Simulation summary

trigonal AgCu(BF4)2 [No. 164] by r²SCAN + spin-orbit coupling (remark: The undoped crystal's own electrons and holes change the coefficient by 10 μV/K or more up to 10¹⁹ per cm³ at 600 K and up to 10²⁰ at 900 K, and the second set's often at heavier doping and lower temperature too. Those values, of which some even have their sign reversed, hang on the gap, and on giving electrons and holes the same relaxation time. r2SCAN usually makes a gap too narrow. HSE06 gives these bands a gap of 3.28 eV; The holes are so heavy that they may hop rather than move in bands, which the calculation assumes) => undoped thermopower S at 600 K with relaxation time inversely proportional to the DOS -844 μV K⁻¹
YCuOS [P4/nmm] by r²SCAN + spin-orbit coupling => undoped thermopower S at 900 K with relaxation time inversely proportional to the DOS -1063 μV K⁻¹